Simulation summary

OFR2 gives LaAu2In2 (I4/mmm) (remark: doubtful: it includes the strain energy of another functional's geometry) a formation energy from the elements of -0.7 eV per atom.
r2SCAN-L predicts that FeCo5Al6 (Cmmm) (remark: doubtful: it includes the strain energy of another functional's geometry) has a formation energy from the elements of -0.6 eV per atom.